Simulation summary

Crystal & Method & Remark & Thermal conductivity (Allen-Feldman, 300 K) [W/(m K)] & Thermal diffusivity α at 300 K [mm²/s] \\
\hline
amorphous Ga29Sn28In22Zn21 oxide & r2SCAN+rVV10 & a learned potential made the glass; this method failed its lab check; its conductivities tend to be low & 0.796 & 0.313 \\
amorphous Ge29Si24Te31Se16 & r2SCAN+rVV10 & a learned potential made the glass; this method failed its lab check; its conductivities tend to be low & 0.163 & 0.123 \\
56SiO$_2$-25GeO$_2$-12ZnO-7TiO$_2$ glass (mol%) & r2SCAN+rVV10 & a learned potential made the glass; this method failed its lab check; its conductivities tend to be low & 0.664 & 0.374 \\
35.2Ta$_2$O$_5$-59.2TiO$_2$-5.6Nb$_2$O$_5$ glass (mol%) & r2SCAN+rVV10 & a learned potential made the glass; this method failed its lab check; its conductivities tend to be low & 0.795 & 0.343 \\
77SiO$_2$-23ZrO$_2$ glass (mol%) & r2SCAN+rVV10 & a learned potential made the glass; this method failed its lab check; its conductivities tend to be low & 0.768 & 0.424 \\
As$_{45}$Se$_{38}$S$_{17}$ glass & r2SCAN+rVV10 & a learned potential made the glass; this method failed its lab check; its conductivities tend to be low & 0.154 & 0.111 \\
Si$_{0.75}$Y$_{0.25}$O$_{0.938}$N$_{0.625}$ glass & r2SCAN+rVV10 & a learned potential made the glass; this method failed its lab check; its conductivities tend to be low & 0.845 & 0.422 \\
Si$_{33}$Ge$_{17}$S$_{50}$ glass & r2SCAN+rVV10 & a learned potential made the glass; this method failed its lab check; its conductivities tend to be low & 0.250 & 0.185 \\
As$_{27}$Ge$_{18}$Se$_{55}$ glass & r2SCAN+rVV10 & a learned potential made the glass; this method failed its lab check; its conductivities tend to be low & 0.145 & 0.109 \\
amorphous Zn58In23Sn19 oxide & r2SCAN+rVV10 & a learned potential made the glass; this method failed its lab check; its conductivities tend to be low & 0.797 & 0.299 \\
Si$_{90}$O$_{10}$ glass (mass density 2.385 g cm⁻³) & r2SCAN+rVV10 & a learned potential made the glass; this method failed its lab check; its conductivities tend to be low & 0.734 & 0.424 \\
Sb$_{24}$Ge$_{10}$Se$_{66}$ glass & r2SCAN+rVV10 & a learned potential made the glass; this method failed its lab check; its conductivities tend to be low & 0.148 & 0.114 \\